Calculated properties

Compound & Symmetry & Method & Remark & Energy of mixing from Zr3In2Al and Zr3In2Ga in the P4/mmm structure [meV/atom] \\
\hline
Zr₆In₄AlGa & #139 & LDA & doubtful: it includes the strain energy of another functional's geometry & 2.917 \\